Within LDA, orthorhombic MgCd2HgO4 (space group Cmmm, orthorhombic) (remark: doubtful: it includes the strain energy of another functional's geometry) is found to have an excess enthalpy over a mechanical mixture of Cmmm MgCd3O4 and Cmmm MgHg3O4 of -6.140 meV/atom. Within r2SCAN, tetragonal ordered Hg0.5Zn0.5Se (space group P-4m2, tetragonal) is found to have an average volume per atom of 26 Å³/atom. As measured, MgSiO3 (enstatite, Pbca) has a density of 3.18 g/cm³. post-perovskite MgSiO3 was studied in HSE06, where its length of lattice vector a equals 2.679 Å, its lattice constant b equals 9.085 Å, its cell length c equals 6.646 Å, its ρ equals 4.122 g cm⁻³, its average distance from each atom to its closest neighbor equals 1.839 Å and its shortest O nearest-neighbour distance equals 1.788 Å. Within PBEsol, orthorhombic Ta2NbWAg2 (space group Cmmm, orthorhombic) is found to have a longitudinal wave speed cL in a polycrystal of 4.229 km s⁻¹, a transverse acoustic velocity vT in polycrystalline form of 1.829 km s⁻¹ and an elastic Debye temperature θD of 238.5 K. orthorhombic AlInSbBi (space group Pmm2, orthorhombic) (-2.4% biaxial strain in the (010) plane) was studied in r2SCAN (remark: without LO-TO splitting), where its highest phonon wavenumber at q = 0 (without LO–TO splitting) equals 305 cm-1. Within PBEsol, orthorhombic Y3TaS7 (space group Cmcm, orthorhombic) is found to have an average volume per atom of 22 Å³/atom. Within r2SCAN, τ-MnAl (-1% uniaxial strain along [100]) is found to have a minimum optical phonon frequency ω_min at the Γ point (imaginary modes negative) of 276.9 cm-1. Within HSE06, rhombohedral CsRb2BiF6 (space group R3, rhombohedral) (remark: doubtful) is found to have a mh* (harmonic average over directions) of 3.943 m0. Within PBEsol, tetragonal Cs5AuCl4 (space group I4/mmm, tetragonal) (on the lattice of Cs5AuBr4) (remark: without LO-TO splitting) is found to have a highest phonon wavenumber at q = 0 (without LO–TO splitting) of 120 cm-1. Within SevenNet-l3i5 (machine-learned potential), hexagonal Mn3SnGe2 (space group P6/mmm, hexagonal) (remark: without LO-TO splitting) is found to have a highest phonon wavenumber at q = 0 (without LO–TO splitting) of 301 cm-1. Cs2LiIrO6 (space group Fm-3m) was studied in HSE06, where its calculated Eg (direct) equals 1.447 eV. Cu4Pt (space group C2/m) was studied in PBEsol (remark: doubtful: it relaxed to a cell whose proportions differ from the given one's by over 8%; without LO-TO splitting), where its highest phonon wavenumber at q = 0 (without LO–TO splitting) equals 229 cm-1. orthorhombic K4SiGeAs4 (space group I222, orthorhombic) was studied in PBEsol, where its mh* (harmonic average over directions) equals 0.868 m0, its modulus of rigidity (Hill average) equals 10.44 GPa, its polycrystalline Young's modulus (Hill) equals 27.11 GPa, its ω_max(Γ) of the simulation cell equals 375.4 cm-1, its excess enthalpy over a mechanical mixture of Ibam K2SiAs2 and Ibam K2GeAs2 equals 0.998 meV/atom and its ν_VRH equals 0.298. Within HSE06, orthorhombic VWAuPt (space group Pmmm, orthorhombic) (on the lattice of VWRhPt) is found to have a minimum optical phonon frequency ω_min at the Γ point (imaginary modes negative) of 81.42 cm-1. Within PBEsol, tetragonal Rb2HgSe2 (space group I4/mmm, tetragonal) is found to have a ΔHf of -0.8 eV atom⁻¹. AgPt2Ga (space group I4/mmm) was studied in PBEsol, where its basal-plane resistivity scaling figure of merit (ρ0λ) equals 13.24 10⁻¹⁶ Ω m² and its product of resistivity and electron mean free path along the c direction equals 7.919 10⁻¹⁶ Ω m².